DFT results

crystal, space group, case, functional, (4+/3+) charge transition level above the VBM [eV], (4+/3+) charge transition level below the CBM [eV]
tetragonal PbTiO3, P4mm, interstitial Ti, HSE06, 1.55, 1.57